Simulation summary

compound; symmetry; case; theory; result
manganese distannide (MnSn₂); No. 140; (111) face; r2SCAN; surface energy 0.82 J/m²
(001)-oriented Mg₈Cd₁₅Zn₈PtO₃₂ surface; No. 12; -; r2SCAN; surface energy 0.73 J/m²
ordered In₀.₅GaAl₀.₅O₃; No. 33; -; r2SCAN+rVV10; "density-of-states mass of the electrons 0.28 mₑ; density-of-states mass of the holes 16.01 mₑ; electrons' least distance to the next band, among the states near their edge 2.13 eV; electron mass in the lightest direction 0.28 mₑ; electron mass in the heaviest direction 0.29 mₑ; distance from the electrons' edge to the other spin's 0.00 eV"
(010)-oriented MgPt₉Au₄ surface; No. 65; -; r2SCAN; work function 5.25 eV
ordered MgTe₀.₂₅Se₀.₇₅; No. 166; -; r2SCAN+rVV10; bulk modulus 63 GPa
(170)-oriented CrNiB₃ surface; No. 63; -; r2SCAN; surface energy 2.07 J/m²
BaHf₆N₉; No. 10; -; r2SCAN; "shear modulus 79 GPa; Young's modulus 203 GPa"
Hg₈Cd₇PdO₁₆; No. 2; treated as non-magnetic; HSE06; volume 16.5 Å³ per atom